DFT results

Formula	Symmetry	Functional	Remark	Energy of formation [eV per atom]
Mn2N	Pnnm	BLYP	doubtful: it includes the strain energy of another functional's geometry	-0.24
ordered Sc0.6Ga0.2Al0.2N	I4mm	PBEsol	-	-1.44
CsMgAuSe2	Cmme	PET-OMat-S (machine-learned potential)	-	-1.00
MgHgS2	P3m1	PBEsol	-	-0.79